First-principles data

When bare Rh(111) following fluorine adsorption, 16.1 × 10¹⁴ cm⁻² F added (0.75 nm² slab cell) is calculated with rev-vdW-DF2//r2SCAN+rVV10 (remark: a rebuilt layer, which a real surface needn't reach; r2SCAN+rVV10 missed its lab check on level shifts; r2SCAN+rVV10's magnetism here may be an artefact), the work function (WF) is 7.39 eV and the work function change upon surface modification is 1.95 eV.